Simulation summary

CdCl2-type cadmium(II) bromide (+3% strain applied along the [11-20] axis) was studied in PET-OMat-S+D3(BJ) (machine-learned potential), where its average volume per atom equals 30 Å^3/atom.

ordered ZnS0.5Se0.5 (P3m1) (biaxial ε_∥ = +0.8%, (0001) plane) was studied in PBE, where its average volume per atom equals 22 Å^3/atom.

Within PBEsol, SnGeSi4 (I-4m2) (biaxial ε_∥ = +4.5%, (001) plane) is found to have an average volume per atom of 24 Å^3/atom.

antifluorite dipotassium sulfide was studied in PBEsol, where its polycrystalline longitudinal sound velocity equals 4.281 km s⁻¹, its polycrystalline shear wave velocity equals 2.329 km s⁻¹ and its Debye temperature derived from elastic moduli equals 242.2 K.

TaSiB2 (R-3m) was studied in PBEsol, where its product of resistivity and electron mean free path in the ab plane equals 7.817 10⁻¹⁶ Ω m² and its ρλ along the c-axis equals 6.357 10⁻¹⁶ Ω m².

Within PBEsol, rock salt scandium mononitride is found to have a cell parameter a of 4.472 Å, a crystallographic density D_x of 4.378 g/cc, a mean nearest-neighbor separation of 2.236 Å and a mean Sc–neighbor distance (6 nearest neighbors) of 2.236 Å. As measured, it has a = 4.496 Å (NaCl type, 298 K) and a density of 4.21 g/cm³ (cubic, theoretical (fully dense) density).

Within r²SCAN, Ti2HfCN2 (P3m1) is found to have a 300 K lattice-scattering resistivity in the basal plane of 25.62 μΩ-cm, a ρ_ph(300 K) along c of 26.29 μΩ-cm, a λ_ep of 0.723 and a 300 K electron mean free path of 3.992 nm.

NbTiC (P3m1) was studied in PBE, where its average volume per atom equals 14 Å^3/atom.

Within vdW-DF2, Pb2NH (R-3m) is found to have a min. optical phonon freq. at Γ (imag. as negative) of -241.2 cm⁻¹.

Al3PSb2 (I-4m2) was studied in PBEsol (remark: without LO-TO splitting), where its top zone-centre optical mode equals 380 cm⁻¹.

Within PBEsol, Mo2Zr2CN (I-4m2) is found to have a ρλ along the c-axis of 19.61 10⁻¹⁶ Ω m², a ν_H of 0.309, a polycrystalline longitudinal sound velocity of 6.085 km s⁻¹, a polycrystalline shear wave velocity of 3.200 km s⁻¹ and a Debye temperature derived from elastic moduli of 441.2 K.

CsCl-type PdMg was studied in PBEsol, where its bulk modulus K equals 106 GPa.